| Crystal | System | Theory | Initial-state Bader charge of C (no core hole) [e] | C Bader charge (core-hole state, incl. hole charge) [e] | Change in adsorbate Bader electron population from the ground state to the core-hole state (overestimates electron transfer) |
|---|---|---|---|---|---|
| bare (-111) surface of monoclinic HfO2 | C atom (bonded to 3 H and C) of intact adsorbed BuSH, θ = 0.76 nm⁻² | r2SCAN on r2SCAN+rVV10 geometries | 0.04 | -1.10 | 0.08 |